compound	case	functional	remark	result
reaction of H₃PO₄(aq) with the low-k SiOCH model cluster Si(OH)₂F-CH₃ that cleaves the Si–C bond	3 further explicit waters, etchant at 1 mol/L, associative path	ωB97M-V/C-PCM//B3LYP-D4	this method missed its lab check	Gibbs free energy barrier at 25 °C (largest rise from the reactants or any preceding minimum) 166.8 kJ mol⁻¹; log10 of the Eyring rate constant per bond (s⁻¹) at 25 °C and 1 M etchant -16.4
aqueous cleavage of the Si-H bond of Si(OH)-H on an edge of a ten-atom cage cut from silicon and capped with H, as on a (100) face (a cluster model of silicon) by F⁻ with NH4⁺	3 further explicit waters, etchant at 1 mol/L, its parts already together, associative path	ωB97M-V/C-PCM//B3LYP-D4	this method missed its lab check	Gibbs free energy barrier at 25 °C (largest rise from the reactants or any preceding minimum) 73.8 kJ mol⁻¹; per-bond log10 TST rate (rate in s⁻¹) for 1 M preassociated etchant at T = 25 °C -0.1
hydrolytic cleavage of the tungsten–oxygen bond of the WO₃ model compound WO₂(OH)-OWO₂OH by H2O in an aqueous medium	6 further explicit waters, in pure water, hydrolysis	PBE0-D3(BJ)/SMD//B3LYP-D4	this method missed its lab check; the metal has fewer neighbors than in many solids, so may react far more easily than its film; the metal may hold too few waters; ωB97M-V's barriers on metals are below measured ones; forms with a further bridge, which can be much lower, were left out	Gibbs free energy barrier at 25 °C (largest rise from the reactants or any preceding minimum) 45.6 kJ mol⁻¹; lg(k/s⁻¹) per bond from Eyring theory in pure H2O at 25 °C 4.8
the aqueous cleavage of the Nb-N bond of NbO(OH)2-NHNbO(OH)2 (a cluster model of the oxidised surface of a nitride of Nb) by OH⁻	3 further explicit waters, etchant at 1 mol/L, hydrolysis	ωB97M-V/SMD//B3LYP-D4	this method missed its lab check; the metal has fewer neighbors than in many solids, so may react far more easily than its film; the metal may hold too few waters; ωB97M-V's barriers on metals are below measured ones; forms with a further bridge, which can be much lower, were left out	Gibbs free energy barrier at 25 °C (largest rise from the reactants or any preceding minimum) 25.6 kJ mol⁻¹; log10 of the Eyring rate constant per bond (s⁻¹) at 25 °C and 1 M etchant 8.3
Si–Br bond scission by HF₂⁻(aq) in the Si(SiH₃)₃–Br cluster representing a halogen-etched Si surface	3 further explicit waters, etchant at 1 mol/L, associative path	ωB97M-V/SMD//B3LYP-D4	this method missed its lab check; rough, as its top isn't a saddle	Gibbs free energy barrier at 25 °C (largest rise from the reactants or any preceding minimum) 16.5 kJ mol⁻¹; log10 of the Eyring rate constant per bond (s⁻¹) at 25 °C and 1 M etchant 9.9; log_10 of the per-bond second-order Eyring rate constant (M⁻¹ s⁻¹) at 25 °C in the dilute limit 9.9
the aqueous cleavage of the Si-N bond of SiF3-NHSiH3 (a cluster model of silicon nitride) by F⁻	2 further explicit waters, etchant at 1 mol/L, associative path	ωB97M-V/C-PCM//B3LYP-D4	this method missed its lab check; ωB97M-V's Si-N barriers are far below those from measured etch rates	Gibbs free energy barrier at 25 °C (largest rise from the reactants or any preceding minimum) 49.6 kJ mol⁻¹; log10 of the Eyring rate constant per bond (s⁻¹) at 25 °C and 1 M etchant 4.1
breaking of the Ge-O bond in a cluster model of GeO₂, Ge(OH)₃-OGe(OH)₃, on reaction with H₃PO₄ in the aqueous phase	4 further explicit waters, etchant at 1 mol/L, associative path	LC-ωPBE-D3(BJ)/SMD//B3LYP-D4	this method missed its lab check	Gibbs free energy barrier at 25 °C (largest rise from the reactants or any preceding minimum) 35.5 kJ mol⁻¹; log10 of the Eyring rate constant per bond (s⁻¹) at 25 °C and 1 M etchant 6.6
reaction in water of the OH⁻ anion with the silicon nitride model compound Si(NH₂)₂(OH)-NHSiH₃ to break the Si–N bond	2 further explicit waters, etchant at 1 mol/L, associative path	ωB97M-V/SMD//B3LYP-D4	this method missed its lab check; ωB97M-V's Si-N barriers are far below those from measured etch rates	Gibbs free energy barrier at 25 °C (largest rise from the reactants or any preceding minimum) 60.9 kJ mol⁻¹; log10 of the Eyring rate constant per bond (s⁻¹) at 25 °C and 1 M etchant 2.1; log_10 of the per-bond second-order Eyring rate constant (M⁻¹ s⁻¹) at 25 °C in the dilute limit 2.9
breaking of the Al-Sb bond in a cluster model of AlSb, AlCl₂(H₂O)-SbH₂, on reaction with H₃PO₄ in the aqueous phase	3 further explicit waters, etchant at 1 mol/L, a path on which the metal first binds the new group	ωB97M-V/SMD//B3LYP-D4	this method missed its lab check; the metal has fewer neighbors than in many solids, so may react far more easily than its film; the metal may hold too few waters; ωB97M-V's barriers on metals are below measured ones	Gibbs free energy barrier at 25 °C (largest rise from the reactants or any preceding minimum) 33.2 kJ mol⁻¹; log10 of the Eyring rate constant per bond (s⁻¹) at 25 °C and 1 M etchant 7.0
attack of F⁻(aq) that cleaves the Ti–O linkage in Ti(OSiH₃)₂(OH)–OSiH₃ (a molecular model of titanium silicate)	3 further explicit waters, etchant at 1 mol/L, a path on which the metal first binds the new group	ωB97M-V/SMD//B3LYP-D4	this method missed its lab check; the metal has fewer neighbors than in many solids, so may react far more easily than its film; the metal may hold too few waters; ωB97M-V's barriers on metals are below measured ones; forms with a further bridge, which can be much lower, were left out	Gibbs free energy barrier at 25 °C (largest rise from the reactants or any preceding minimum) 41.2 kJ mol⁻¹; log10 of the Eyring rate constant per bond (s⁻¹) at 25 °C and 1 M etchant 5.6
aqueous cleavage of the Ga-O bond of Ga(OH)2(H2O)-OIn(OH)2(H2O) (a cluster model of an oxide of In, Ga, Zn or Sn, such as IGZO or ITO) by H2O2 (keeping its O-O bond)	3 further explicit waters, etchant at 1 mol/L, a path on which the metal first binds the new group	PBE0-D3(BJ)/SMD//B3LYP-D4	this method missed its lab check; the metal has fewer neighbors than in many solids, so may react far more easily than its film; the metal may hold too few waters; ωB97M-V's barriers on metals are below measured ones; forms with a further bridge, which can be much lower, were left out	Gibbs free energy barrier at 25 °C (largest rise from the reactants or any preceding minimum) 46.3 kJ mol⁻¹; log10 of the Eyring rate constant per bond (s⁻¹) at 25 °C and 1 M etchant 4.7
Si–O bond cleavage in Si(OH)F₂-OSiH₃ (a cluster model of SiO₂) by OH⁻ in aqueous solution	no further explicit waters, etchant at 1 mol/L, associative path	ωB97M-V/SMD//B3LYP-D4	this method missed its lab check; with so few waters the barrier may be far off	Gibbs free energy barrier at 25 °C (largest rise from the reactants or any preceding minimum) 70.3 kJ mol⁻¹; log10 of the Eyring rate constant per bond (s⁻¹) at 25 °C and 1 M etchant 0.5
cleavage of the Si–N bond by aqueous F⁻ in the SiF₃-NHBH₂ cluster model of SiBN	3 further explicit waters, etchant at 1 mol/L, associative path	PBE0-D3(BJ)/SMD//B3LYP-D4	this method missed its lab check; ωB97M-V's Si-N barriers are far below those from measured etch rates	Gibbs free energy barrier at 25 °C (largest rise from the reactants or any preceding minimum) 70.4 kJ mol⁻¹; log10 of the Eyring rate constant per bond (s⁻¹) at 25 °C and 1 M etchant 0.5
aqueous cleavage of the Ge-O bond of Ge(GeH3)2(OH)-OGeH3 (a cluster model of germanium's native oxide) by H2O2 (keeping its O-O bond)	3 further explicit waters, etchant at 1 mol/L, associative path	LC-ωPBE-D3(BJ)/SMD//B3LYP-D4	this method missed its lab check	Gibbs free energy barrier at 25 °C (largest rise from the reactants or any preceding minimum) 91.8 kJ mol⁻¹; log10 of the Eyring rate constant per bond (s⁻¹) at 25 °C and 1 M etchant -3.3
oxidative attack of peracetic acid on the Ge–Si bond of Ge(SiH₃)(OH)F–SiH₃ (a cluster mimicking SiGe) in aqueous medium	3 further explicit waters, etchant at 1 mol/L, an alternative to the lowest path found, multistep oxidation	ωB97M-V/C-PCM//B3LYP-D4	this method missed its lab check; ωB97M-V's barriers for Ge and SiGe are far above those from measured etch rates	Gibbs free energy barrier at 25 °C (largest rise from the reactants or any preceding minimum) 80.6 kJ mol⁻¹
the aqueous cleavage of the Si-O bond of Si(OH)2F-OSi(OH)3 (a cluster model of SiO2) by acid hydrolysis with H3O⁺	2 further explicit waters, etchant at 1 mol/L, an alternative to the lowest path found, associative path	PBE0-D3(BJ)/SMD//B3LYP-D4	this method missed its lab check; probably too high, as the hydronium must stay beside the bond	Gibbs free energy barrier at 25 °C (largest rise from the reactants or any preceding minimum) 80.0 kJ mol⁻¹